formula; symmetry; functional; result
Sc₅N₄S; R3̄m, No. 166; DFT-r2SCAN; "r2SCAN resistivity of a square wire of width 8 nm at room temperature 42.0 μΩ cm; weight resistivity due to phonon scattering (T = 300 K) 113.0 μΩ cm g/cm³"
Li₄Pd₃Ag; P6̄m2, No. 187; DFT-r2SCAN; r2SCAN resistivity of a square wire of width 8 nm at room temperature 9.1 μΩ cm